DFT results

| Compound | System | Theory | Remark | Defect formation energy [eV] |
|---|---|---|---|---|
| double perovskite Sm2MnNiO6 | neutral point defect Ni_Mn, 40-atom cell, from the pure elements | DFT (r2SCAN) | doubtful: it includes the strain energy of another functional's geometry | 3.40 |